Calculated properties

diamond-cubic Ge [Fd-3m], Co on Ge's site, at the measured lattice, charge -1, spin 1, about C3v symmetry
functional: DFT-HSE06
remark: sensitive to the k-mesh
combined contribution of all cobalt atoms to the net spin magnetisation: 2.29 electrons
combined contribution of all germanium atoms to the net spin magnetisation: -0.29 electrons

baddeleyite (ZrO2), Co_Zr, q = 0, S = 5/2, approximately C1 symmetry
functional: r2SCAN on HSE06 geometries
combined contribution of all cobalt atoms to the net spin magnetisation: 3.10 electrons
combined contribution of all oxygen atoms to the net spin magnetisation: 1.90 electrons
combined contribution of all zirconium atoms to the net spin magnetisation: 0.00 electrons

HfSiO4 [I41/amd], Co on Hf's site, charge 0, spin 5/2, about Cs symmetry
functional: PBEsol on HSE06 geometries
combined contribution of all cobalt atoms to the net spin magnetisation: 3.07 electrons
combined contribution of all hafnium atoms to the net spin magnetisation: 0.01 electrons
combined contribution of all oxygen atoms to the net spin magnetisation: 1.89 electrons
combined contribution of all silicon atoms to the net spin magnetisation: 0.03 electrons

Si2N2O [Cmc21], Co on Si's site, charge +1, spin 3, about C1 symmetry
functional: r2SCAN on HSE06 geometries
combined contribution of all cobalt atoms to the net spin magnetisation: 3.04 electrons
combined contribution of all nitrogen atoms to the net spin magnetisation: 2.33 electrons
combined contribution of all oxygen atoms to the net spin magnetisation: 0.55 electrons
combined contribution of all silicon atoms to the net spin magnetisation: 0.08 electrons